Computed values

Calculations on a free-standing (111) film of 5 cation layers cut from cubic P-43m HfO2 (with 4 H2O taken up on each face per 44 Å² cell) with PBEsol on r2SCAN+rVV10 geometries (remark: not checked against measurements; the film left that phase as it relaxed, and what it became depends on the search; some molecules are loosely bound and turn easily; sensitive to the arrangement of H) yield a magnitude of the difference between its faces' vacuum levels of 3.19 eV. Calculations on a (001) slab in vacuum with 6 cation layers cleaved from bulk α-PbO2-type GeO2 (space group Pbcn) (indexed on a 4.3 × 5.3 × 4.8 Å cell, 2×1 cell, with 2 HF taken up on each face per 46 Å² cell) with r2SCAN on r2SCAN+rVV10 geometries (remark: not checked against measurements; sensitive to the arrangement of H) yield a magnitude of the difference between its faces' vacuum levels of 0.00 eV. Calculations on a substrate-free ultrathin film of anatase-type TiO2 (parent space group I41/amd, (110) orientation, 12 cation layers) (with 3 H2O taken up on each face per 25 Å² cell) with r2SCAN on r2SCAN+rVV10 geometries (remark: not checked against measurements; some molecules are loosely bound and turn easily; sensitive to the arrangement of H) yield a magnitude of the difference between its faces' vacuum levels of 0.05 eV. With PBEsol on r2SCAN+rVV10 geometries, we obtain for an unsupported (-101) nanosheet comprising 8 cationic layers of m-ZrO2 (P21/c) (with 3 NH3 taken up on each face per 35 Å² cell) (remark: not checked against measurements; sensitive to the arrangement of H) a magnitude of the difference between its faces' vacuum levels of 0.01 eV. With r2SCAN+rVV10, we obtain for an unsupported (101) nanosheet comprising 3 cationic layers of m-Hf0.5Zr0.5O2 (P21/c) (Hf and Zr in alternate planes, bare) (remark: not checked against measurements; the film left that phase as it relaxed, and what it became depends on the search) a magnitude of the difference between its faces' vacuum levels of 0.11 eV. With r2SCAN+rVV10, we obtain for a free-standing (11-20) La2O3 slab (hexagonal, P-3m1) comprising 8 cation layers (indexed on a 3.9 × 3.9 × 6.1 Å cell, with 4 H2O taken up on each face per 41 Å² cell) (remark: not checked against measurements; some molecules are loosely bound and turn easily; sensitive to the arrangement of H) a magnitude of the difference between its faces' vacuum levels of 0.18 eV and a change in ionisation energy from the bare film (from the bulk band edge, mean of both faces) of 1.16 eV. With PBEsol on r2SCAN+rVV10 geometries, we obtain for a free-standing (110) film of 10 cation layers cut from rock salt (Fm-3m) AlN (2×2 cell, with 2 HF taken up on each face per 46 Å² cell) (remark: not checked against measurements; sensitive to the arrangement of H) a magnitude of the difference between its faces' vacuum levels of 0.00 eV. Calculations on a β-Ga2O3(001) slab in vacuum (3 cation layers, bulk space group C2/m) (indexed on a 12.2 × 3.0 × 5.8 Å cell, bare) with PBEsol on r2SCAN+rVV10 geometries (remark: not checked against measurements; it may have no barrier to the lower form; only metastable) yield a magnitude of the difference between its faces' vacuum levels of 0.35 eV.